When Sn5As3 (space group No. 160) is calculated with DFT-PBEsol, the density of electronic states g(E) within roughly 0.2 eV on either side of the Fermi level is 0.568 states/eV per atom.
When AlB2-type TaB2 (space group P6/mmm) (+2.25% shear strain between [11-20] and [1-100]) is calculated with DFT-PBE, the density of electronic states g(E) within roughly 0.2 eV on either side of the Fermi level is 0.342 states/eV per atom, the Fermi velocity averaged over the Fermi surface is 8.531 10⁵ m/s, the strain-induced change in total energy is 3.318 meV/atom and the shear component of the stress tensor is 5.001 GPa.
When PbGeSe2 (space group No. 187) (on the lattice of CdGeSe2) is calculated with DFT (LDA), the density of electronic states g(E) within roughly 0.2 eV on either side of the Fermi level is 0.430 states/eV per atom.
When W3RuN4 (space group No. 156) is calculated with rSCAN, the density of electronic states g(E) within roughly 0.2 eV on either side of the Fermi level is 0.602 states/eV per atom.
We ran DFT (r2SCAN) on IrAl2 (space group P4/mmm) and found that its density of electronic states g(E) within roughly 0.2 eV on either side of the Fermi level is 0.265 states/eV per atom and its Fermi velocity averaged over the Fermi surface is 9.860 10⁵ m/s.
When a 2D sheet of SiTe2 is calculated with WC, the density of electronic states g(E) within roughly 0.2 eV on either side of the Fermi level is 0.432 states/eV per atom.
When a 2D sheet of WZrS4 (+0.5% uniaxial strain in its plane, at right angles to a shortest lattice vector) is calculated with DFT-PBE, the density of electronic states g(E) within roughly 0.2 eV on either side of the Fermi level is 0.577 states/eV per atom, the strain-induced change in total energy is 0.149 meV/atom and the uniaxial stress as force per unit width (positive for tension) is 0.441 N/m.
We ran DFT-PBE on TiMoC (space group P3m1) (-1.2% biaxial strain in the (10-10) plane) and found that its density of electronic states g(E) within roughly 0.2 eV on either side of the Fermi level is 0.611 states/eV per atom, its Fermi velocity averaged over the Fermi surface is 2.178 10⁵ m/s, its strain-induced change in total energy is 3.987 meV/atom and its average in-plane normal stress (+ tensile, − compressive) is -4.235 GPa.